Crystal & Symmetry & Method & Remark & Formation energy per atom [eV atom⁻¹] \\
\hline
VNi3 & Pmmn & LDA & doubtful: it includes the strain energy of another functional's geometry & -0.3 \\